DFT results

Within vdW-DF-cx, ScAsO₃ (R3̄, #148) is found to have a formation energy of -2.43 eV per atom. LaBiMgSiO₆ (P2₁, #4) (wavelength: 589) was studied in HSE06, where its real part of the complex refractive index at 589 nm from HSE06 bands equals 2.14 and its birefringence at 589 nm from the HSE06 band structure equals 0.033. Within r2SCAN+rVV10, TmCuZnS3 (P-1) is found to have a K_0 of 63 GPa. Within r2SCAN, Li₂AgTaTe₄ (P4̄2m, #111) is found to have a shear modulus of elasticity of 7 GPa and a modulus of elasticity of 19 GPa. InI3 (C2/m) was studied in r2SCAN, where its formation energy equals -0.63 eV per atom. Experiment gives InI3 (P21/c) a formation enthalpy of -238 kJ/mol (298 K). PdSiSe (Pca2₁, #29) was studied in Meep, on r2SCAN+rVV10 with the gap of HSE06, where its extinction ratio of the wire-grid polarizer at 365 nm equals 43.6 dB and its TM transmittance of the wire grid at 365 nm equals 62 %. TiGeVO6 (P42nm) (gap: G0W0, wavelength: 193, period: 100, width: 30, height: 150) was studied in r2SCAN+U with the gap of VASP's G₀W₀@r2SCAN, with independent particles, where its film refractive index at 193 nm equals 2.24 and its film k at 193 nm equals 1.07. Within Meep, on r2SCAN, TaRe₂Mn (Fm3̄m, #225) is found to have a 365 nm extinction ratio as a wire-grid polarizer of 43.1 dB and a WGP transmittance at 365 nm of 63 %. Within r2SCAN, the (0001) surface of NaMgPd3Hg4 (P6/mmm) is found to have a work function Φ of 3.59 eV. Bi2Zr2O7 (P212121) was studied in r2SCAN, where its K_0 equals 79 GPa. wurtzite ammonium fluoride was studied in r2SCAN, where its energy of the first peak relative to the first inflection point equals 2.6 eV. ScSiS₃ (P3̄1m, #162) was studied in r2SCAN+rVV10, where its magnetic moment equals 0.00 μB/atom. Within r2SCAN+rVV10, CaGd₂ThAs₄ (R3̄m, #166) (temperature: 300) is found to have a 4ph scattering rate Γ_4ph normalised by the total rate for heat-carrying modes at 300 K (BTE with r2SCAN force constants) of 5.5 % and a Λ_50 at 300 K (phonon BTE, r2SCAN) of 50.8 nm. Within r2SCAN, ScAl3N4 (Pmn21) is found to have a shear modulus of elasticity of 94 GPa and a modulus of elasticity of 241 GPa. Within G₀W₀@r2SCAN, calcium metavanadate (Pmn2₁, #31) (start: r²SCAN, carriers: electrons) (remark: or more) is found to have a G0W0 electron effective mass along the heaviest direction of 50 m_e. CuMg₂Se₆ (Pnnm, #58) was studied in r2SCAN+rVV10, where its calculated band gap equals 0.00 eV. Within r2SCAN+rVV10, Mg₂TiN₂ (P3̄m1, #164) is found to have a calculated band gap of 0.00 eV. Within strained cells' levels (r2SCAN, without spin-orbit coupling), Ag₂CdGeS₄ (P4̄2m, #111) (temperature: 900, bands: hse06, carriers: holes, doping: 19) is found to have a hole deformation potential of 2.4 eV. CoNi₈ (I4/mmm, #139) was studied in PBEsol, where its phonon-limited electrical resistivity at 300 K in the lowest-resistivity direction equals 1.87 micro-ohm cm, its mean current spin polarization ⟨P⟩ (e-ph scattering only) equals 89 %, its unsigned mean current spin polarisation with phonon scattering alone equals 89 % and its highest spin polarisation of the phonon-limited conductivity along any direction equals 89 %. Ba2PbInO6 (C2/m) was studied in r2SCAN+rVV10 (remark: the magnetic order is undecided), where its magnetic moment equals 0.10 μB/atom. Within r2SCAN, Nb₂VB₆ (R3̄m, #166) is found to have a volume per atom of 8.9 Å^3/atom. pentatitanium trisilicide (I4/mcm, #140) (spin-orbit: if heavy) was studied in r2SCAN, where its ρ_ph(300 K) along the best-conducting direction (r2SCAN, SOC-corrected where applicable) equals 37.42 micro-ohm cm, its ρ_max/ρ_min over directions (r2SCAN, SOC-corrected where applicable) equals 3.24, its phonon-limited resistivity at 77 K from the Ziman formula (r2SCAN, including any spin-orbit correction) equals 7.78 micro-ohm cm, its temperature coefficient of the phonon-limited resistivity at 300 K (r2SCAN, with any spin-orbit correction) equals 0.387 % per K, its electron Drude lifetime τ_D at T = 300 K from r2SCAN, with spin–orbit correction if any equals 12.2 fs and its plasma frequency (r2SCAN, with any SOC correction) equals 2.41 eV. Within r2SCAN+U, BeNiO₂ (P3m1, #156) is found to have a theoretical density of 4.95 g cm⁻³ and an E_hull (compound itself excluded from the hull) of 198 meV/atom. ScMo(BO₃)₂ (R3̄, #148) was studied in r2SCAN+U, where its site magnetic moment (max.) equals 1.84 μB, its net magnetization equals 0.00 T and its energy by which FM order is favored over the best competing order equals -4 meV per magnetic atom. Y2WO6 (P2/c) was studied in r2SCANh, where its ion-clamped dielectric constant equals 4.28, its lowest Γ-point optical vibrational wavenumber equals 79 cm^-1 and its highest zone-centre vibrational frequency including the LO shift equals 875 cm^-1. BaBe2PdTe4 (Pmmm) (temperature: 300) was studied in Boltzmann equation in PET-MAD, on a structure that the potential relaxed and DFT didn't, where its coherence (tunnelling) conductivity normalised to total κ_L at 300 K (BTE, MLIP force constants) equals 1.46 %, its relative weight of the four-phonon channel in the scattering of phonons that carry heat, from MLIP-based Boltzmann transport at 300 K equals 8.5 %, its phonon MFP at 50% of cumulative κ_L at 300 K from the Boltzmann transport equation with an MLIP equals 29.7 nm, its aa component of the lattice thermal conductivity tensor at 300 K (phonon Boltzmann equation, ML interatomic potential) equals 8.97 W/m·K, its lattice thermal conductivity κ_b at 300 K from BTE calculations with an ML potential equals 6.03 W/m·K and its κ_L along c at 300 K (MLIP-BTE) equals 2.78 W/m·K. Within Boltzmann equation in r2SCAN+U, BaCu14O8 (C2/c) is found to have a coherence fraction κ_C/κ_L at 300 K (r2SCAN+U, BTE) of 47.40 %, a κ_L,max/κ_L,min at 300 K from the r²SCAN+U phonon BTE of 1.44, a smallest principal value of the lattice thermal conductivity tensor at 300 K from the Boltzmann transport equation with r²SCAN+U of 0.63 W/m·K, a r2SCAN+U BTE mode-averaged phonon linewidth normalized by frequency at 300 K of 4.60 % and a κ_l,avg at T = 300 K from r²SCAN+U of 0.77 W/m·K. MgSn3Ge4Te8 (R3m) was studied in r2SCAN+rVV10, where its K_0 equals 37 GPa. Ti5NbTe2 (P-4m2) was studied in r2SCAN+rVV10, where its volume per atom equals 17.4 Å^3/atom. SrCu₂Si (R3̄m, #166) was studied in r2SCAN with the coupling to phonons, where its γ (r2SCAN) equals 3.63 mJ/(mol K²). Within HSEsol, LiAlTiO₄ (Imma, #74) is found to have a formation energy of -3.06 eV per atom. A (201)-oriented surface of irarsite (IrAsS) (P2₁3, #198) was studied in r2SCAN, where its surface energy σ equals 1.84 J/m^2.